Computed values

Re2Al in I4/mmm, #139
functional: optB86b-vdW
average volume per atom: 14.3 Å^3/atom